Simulation summary

cubic C [Fd-3m], interstitial carbon complexed with substitutional magnesium, charge -1, spin 1/2, about Cs symmetry, nucleus: C with 3 C at 1.34 to 1.41 Å, part of the defect and with the most spin by PBEsol on HSE06 geometries -> A_iso(¹³C) 51.4 MHz, dipolar ¹³C hyperfine coupling constant T (A∥ = a_iso + 2T) 73.2 MHz, net spin within the atom's Voronoi cell 0.603 electrons
surface-hydroxylated bixbyite-structured In2O3(111) bearing 3.4 bridge-bonded OH per nm², Si atom (in C4H13N2Si; bonded to H and 2 N, and to O of the surface) of the adsorbed product of the step O-H* + SiH(NMe2)3 → O-SiH(NMe2)2* + HNMe2, θ = 0.56 nm⁻² by HSE06 ΔSCF on r²SCAN+rVV10 geometries (remark: not checked against measurements; the product may have lower forms) -> ΔBE(Si 2p3/2) relative to Si bonded to H and 3 N in gas-phase SiH(NMe2)3 -0.47 eV
c-Si, substitutional selenium complexed with substitutional arsenic, charge 0, spin 1/2, about C3v symmetry, nucleus: Si with 4 Si at 2.36 Å, 3.68 Å from the atom with the most spin, mean of 6 alike by hybrid DFT (HSE06) (remark: probably depends on the cell's size) -> net spin within the atom's Voronoi cell 0.013 electrons, s-orbital spin population in the atom's PAW sphere 0.002 electrons, net p-electron spin within the atom's projector augmented-wave sphere 0.001 electrons, atomic d spin population ρd (PAW sphere) 0.001 electrons
monoclinic Ga2O3, substitutional chlorine impurity at the oxygen site complexed with a substitutional beryllium impurity at the gallium site, charge +1, spin 1/2, on the Ga site with 4 O at a mean 1.84 Å and the O site with 3 Ga at a mean 1.91 Å, about C1 symmetry, nucleus: Ga with 4 O at 1.81 to 1.89 Å, 3.16 Å from the atom with the most spin by hybrid DFT (HSE06) (remark: the isotropic part lacks core polarization) -> smallest-magnitude principal value of the ⁶⁹Ga hyperfine tensor -32.9 MHz, ⁶⁹Ga principal hyperfine coupling constant (second largest in magnitude) -34.3 MHz, ⁶⁹Ga A-tensor eigenvalue of largest magnitude -35.0 MHz
In dangling bond (back-bonded to two P and one O) near the Al2O3/In-terminated InP(001) interface, 0.4 Å into the InP from interface 2, the lower cation-terminated (001) face of InP against Al2O3, total charge 0, reaction: In-H + H′2 → In-H′ + HH′ by r²SCAN+rVV10 (remark: one path at one site in one model; the products have a lower arrangement; not checked against measurements) -> reverse barrier 0.41 eV, reaction energy 0.23 eV
bare amorphous HfO2 substrate, surface Hf atom (bonded to 5 O, and to O of the adsorbate; 1.9 Å below the adsorbate-free surface's top heavy atom) beside reacted MeOH (split into CH3O (on Hf) and H (on O)), θ = 0.84 nm⁻² by r²SCAN on r²SCAN+rVV10 geometries (remark: one small patch, and a learned potential made the glass; other products may be lower) -> Q_Bader of Hf (ground state) 2.59 e, Bader charge on core-ionised Hf, counting the hole's positive charge 2.74 e
GaN(10-10), with one NH2 on each top Ga and one H on each top N, surface N atom (bonded to 3 Ga, and to Ga of the adsorbate; 1.7 Å below the adsorbate-free surface's top heavy atom) beside the adsorbed product of the step N-H* + GaMe3 → N-GaMe2* + CH4, coverage 1.01 per nm² by r²SCAN on r²SCAN+rVV10 geometries (remark: the product may have lower forms) -> Q_Bader of N (ground state) -1.61 e, Bader charge on core-ionised N, counting the hole's positive charge -1.35 e
NbSi2 [P6222], Ag migration by the interstitial mechanism by DFT (r2SCAN) -> transition-state silver magnetic moment 0 μB, transition-state relaxation volume 22.1 Å³, shortest Ag-Si interatomic distance at the saddle point 2.56 Å, shortest Ag-Nb interatomic distance at the saddle point 2.74 Å